1. monoclinic PdPt3Y4 in Pm, monoclinic: DFT-r2SCAN unscreened intraband plasma energy 3.73 eV, lowest unscreened intraband plasma energy over electric-field directions 3.05 eV, lowest plasmon energy 12.30 eV, fraction of incident sunlight absorbed by an opaque specimen 45 %, daylight transmittance of a 10 nm film 33 %, energy width ΔE of the hyperbolic window 0.00 eV
2. orthorhombic Al4S7Sn in Pmn21, orthorhombic: DFT-r2SCAN electron mass parallel to the c-axis 0.59 m₀, electron effective mass along b 1.9 m₀, effective mass of electrons along the crystallographic a axis 4.4 m₀
3. orthorhombic CuRbTe3Th in Cmcm, orthorhombic: r2SCAN+rVV10 shifted to the HSE06 gap index of refraction along a at a wavelength of 589 nm 3.18, refractive index along the b axis at 589 nm 2.84, index of refraction for c-polarized light (589 nm) 3.22
4. monoclinic C8H18Cu2I2N2 in P21/c, monoclinic: r2SCAN+rVV10 average Bader charge of N -1.07 e, average Bader charge of H 0.03 e, average Bader charge of Cu 0.40 e, average Bader charge of C 0.22 e, average Bader charge of I -0.46 e
5. hexagonal AgMgSr in P-62m, hexagonal: DFT-r2SCAN energy width ΔE of the hyperbolic window 0.00 eV, average imaginary part of the interband relative permittivity (800–2500 nm) 33
6. tetragonal CeFN in P4/nmm, tetragonal: DFT-r2SCAN n(F 2p) per atom summed over filled states 5.5, barycentre of the filled part of the F 2p band referenced to the valence band edge E_v -5.07 eV
7. tetragonal Hf2IrMo in P4/mmm, tetragonal: DFT-r2SCAN imaginary part of the interband dielectric function at 0.5 eV 84, imaginary part of the interband dielectric function at 0.75 eV 49, imaginary part of the interband dielectric function at 1 eV 27, imaginary part of the interband dielectric function at 1.25 eV 24, imaginary part of the interband dielectric function at 1.5 eV 21, imaginary part of the interband dielectric function at 2 eV 19
8. monoclinic Ge4Hf3Sc in Pm, monoclinic: DFT-r2SCAN 3d-projected local density of states at the Fermi level per eV per scandium atom 0.63, 5d-projected local density of states at the Fermi level per eV per hafnium atom 0.67, 4s-projected local density of states at the Fermi level per eV per germanium atom 0.019, 4p-projected local density of states at the Fermi level per eV per germanium atom 0.14